Computed values

Compound & Symmetry & Case & Functional & Remark & Result \\
\hline
BaCaScNbO₆ & R3, #146 & - & PBEsol & - & volume 13.1 Å³/atom \\
CeRhNiSnSb & P4/nmm, #129 & - & rMS-RPBEl & doubtful: it includes the strain energy of another functional's geometry & ΔE_f -0.74 eV per atom \\
KC2N2I & C2/m & +2% uniaxial strain along [010] & GLLB-SC & - & computed minimum direct energy gap 7.188 eV \\
Sr₂Cu₃O₅ & Immm, #71 & biaxial ε_∥ = -1.5%, (001) plane & r²SCAN & - & volume 12.2 Å³/atom \\